Computed values

Crystal, Space group, Case, observed, Theory, Remark, Result
Zr3Ir4Ge2Si2, No. 71, 193Ir Mössbauer parameters, -, r²SCAN, -, quadrupole splitting (Ir) -2.00 mm/s; field gradient Vzz (Ir) -12.9 ×10²¹ V/m²; field gradient's asymmetry (Ir) 0.18
Ba8PdSn2, No. 12, -, -, r²SCAN, -, field gradient Vzz (Pd) 2.81 ×10²¹ V/m²; field gradient's asymmetry (Pd) 0.62; quadrupole coupling size (Pd) 44.8 MHz; highest NQR line (Pd) 12.6 MHz; field gradient Vzz (Sn) 6.11 ×10²¹ V/m²; field gradient's asymmetry (Sn) 0.80
I-42d CdSnAs2(100) on I4/m Ga2Te5(121), -, -, -, r2SCAN+rVV10 with HSE06 band edges, this method missed its lab check, valence offset (film less substrate) 0.44 eV
Sr3CoO5, I4/mcm, -, -, r2SCAN + spin-orbit coupling, -, magnetic anisotropy constant 0.32 MJ/m³; magnetic anisotropy energy 0.26 meV per magnetic atom
NiRhPd6, No. 123, -, -, r²SCAN, -, energy of formation 0.0 eV per atom
Ag3VSe2S2, No. 35, conduction-band electrons, -, HSE06 + spin-orbit coupling, "The electrons are so heavy that they may hop rather than move in bands, which the calculation assumes", Seebeck coefficient at 600 K (doping 1e+18 per cm³) -850 μV/K; Seebeck coefficient at 600 K (doping 1e+19 per cm³) -652 μV/K; Seebeck coefficient at 600 K (doping 1e+20 per cm³) -454 μV/K; Seebeck coefficient at 600 K (doping 1e+21 per cm³) -256 μV/K
SrPt3Al9, No. 155, -, -, r²SCAN, -, field gradient Vzz (Pt) -2.78 ×10²¹ V/m²; field gradient's asymmetry (Pt) 0.97
YCr4Al8, No. 139, -, -, r2SCAN + spin-orbit coupling, -, "orbital moments (spins along c, Cr) -0.005 μB; orbital moments (spins along a, Cr) -0.008 μB"
hafnium silicon telluride (HfSiTe), No. 129, -, -, r2SCAN + spin-orbit coupling, "The undoped crystal's own electrons and holes change the coefficient by 10 μV/K or more up to 10²¹ per cm³ at 300 K, up to 10²¹ at 600 K and up to 10²¹ at 900 K, and the second set's often at heavier doping and lower temperature too. Those values, of which some even have their sign reversed, hang on the overlap, and on giving electrons and holes the same relaxation time. r2SCAN can close a real gap. HSE06 gives these bands no gap", undoped Seebeck coefficient with scattering by density of states (300 K) 4 μV/K; undoped Seebeck coefficient with scattering by density of states (600 K) 6 μV/K; undoped Seebeck coefficient with scattering by density of states (900 K) 9 μV/K
Y3Co2Zn4, No. 12, -, -, r²SCAN, -, Curie Weiss temperature -140 K; slowest magnon speed 86 km/s
BaAuSi, P213, -, -, r²SCAN, -, field gradient Vzz (Au) 42.0 ×10²¹ V/m²; field gradient's asymmetry (Au) 0.00
MgIrAl5, No. 123, -, -, r²SCAN, -, quadrupole coupling size (Ir) 292 MHz; highest NQR line (Ir) 146 MHz
Ba2CaZn2, No. 127, -, -, r²SCAN, -, quadrupole coupling size (Ca) 1.73 MHz; highest NQR line (Ca) 0.370 MHz; field gradient Vzz (Zn) 3.70 ×10²¹ V/m²; field gradient's asymmetry (Zn) 0.28; quadrupole coupling size (Zn) 10.9 MHz; highest NQR line (Zn) 3.23 MHz
4H-SiC–a-Sr0.8Mg0.2O interface, -, -, -, r²SCAN, a learned potential made the glass, insulator density 4.184 g/cm³; insulator's optical permittivity 3.293
tetragonal TaAs(001)/tetragonal SnO2(100), -, -, -, r2SCAN+rVV10, -, interface dipole -1.67 eV
WNi6Rh, No. 139, -, -, r2SCAN + spin-orbit coupling, -, "orbital moments (spins along c, W) 0.021 μB; orbital moments (spins along [110], W) 0.020 μB; orbital moments (spins along [110], Rh) 0.004 μB"
Y3AuAl3, No. 12, -, -, r²SCAN, -, field gradient Vzz (Au) 18.8 ×10²¹ V/m²; field gradient's asymmetry (Au) 0.09; quadrupole coupling size (Au) 248 MHz; highest NQR line (Au) 124 MHz
Y2Fe5Ni3B2, P6mm, -, -, r2SCAN + spin-orbit coupling, -, magnetic anisotropy constant -1.56 MJ/m³; magnetic anisotropy energy -0.19 meV per magnetic atom
Sr2Hf3O8, C2/m, "Nb on Hf's site, site 4h at 0 0.26 0.5, in the growth that favours it most", -, r2SCAN with HSE06 band edges, -, formation energy with Fermi level in mid gap -0.82 eV
Sr5Zn3, No. 123, -, -, r²SCAN, -, states at the Fermi level 0.64 per eV per atom
ScNiRhPd, No. 47, -, -, r2SCAN + spin-orbit coupling, -, magnetic anisotropy constant 0.22 MJ/m³; magnetic anisotropy energy 0.079 meV per magnetic atom; magnetic anisotropy field 2.6 T; magnetic hardness parameter 2.47; bound on the energy product 9 kJ/m³
amorphous Ba0.7Sc0.3O1.15 on GaN, -, -, -, r²SCAN, a learned potential made the glass, insulator density 4.740 g/cm³; insulator's optical permittivity 3.518
Y7BBr12, No. 148, -, -, r2SCAN+rVV10, -, volume 29 Å³ per atom
MgCu2, Fd-3m, -, "Debye temperature = 336 K (C15, from elastic constants)", r2SCAN+rVV10, -, longitudinal speed of sound 5.21 km/s; transverse speed of sound 2.65 km/s; Debye temperature 367 K
Hf3Fe2Co7, No. 166, -, -, r2SCAN + spin-orbit coupling, -, magnetic anisotropy constant 0.82 MJ/m³; magnetic anisotropy energy 0.091 meV per magnetic atom; magnetic anisotropy field 2.1 T; magnetic hardness parameter 1.05; bound on the energy product 186 kJ/m³
TiFeCoGa, No. 216, -, -, HSE06 + spin-orbit coupling, -, undoped conductivity over relaxation time (600 K) 0.00085 ×10¹⁸ per Ω m s; undoped conductivity over relaxation time (900 K) 0.043 ×10¹⁸ per Ω m s
Mg2AuZn, No. 63, -, -, r²SCAN, -, field gradient Vzz (Au) 5.87 ×10²¹ V/m²; field gradient's asymmetry (Au) 0.15
SrMg5Sb4, No. 164, -, -, HSE06 + spin-orbit coupling, -, undoped Seebeck coefficient (600 K) -153 μV/K; undoped Seebeck coefficient (900 K) -156 μV/K
PbHgTeO6, No. 163, -, -, r²SCAN, -, field gradient Vzz (Hg) 0.53 ×10²¹ V/m²; field gradient's asymmetry (Hg) 0.00; quadrupole coupling size (Hg) 4.94 MHz; highest NQR line (Hg) 2.47 MHz
Mn5Ir, No. 65, 193Ir Mössbauer parameters, -, r²SCAN, -, quadrupole splitting (Ir) -1.02 mm/s; field gradient Vzz (Ir) -6.61 ×10²¹ V/m²; field gradient's asymmetry (Ir) 0.17
RbCrV2O7, No. 13, -, -, r2SCAN + spin-orbit coupling, -, "orbital moments (spins along c, Cr) -0.024 μB; orbital moments (spins along c, V) -0.001 μB; orbital moments (spins along [401], Cr) -0.024 μB; orbital moments (spins along [401], V) -0.002 μB"
Rb6OCl3, No. 167, -, -, HSE06, -, theoretical least direct gap 0.93 eV